DFT results

When Mn2FeNi9 (space group Cmmm, No. 65) ((001) biaxial strain, ε = +2%) is calculated with MEAM (force field), the volume is 11.5 Å³ per atom.

When stannite Cu2ZnGeS4 is calculated with DFT-PBEsol, the elastic constant C13 is 71.10 GPa, the elastic constant C33 is 115.6 GPa, the elastic constant C44 is 50.30 GPa, the Poisson's ratio (Hill average) is 0.316, the longitudinal speed of sound in a polycrystal is 5.463 km/s and the transverse speed of sound in a polycrystal is 2.835 km/s.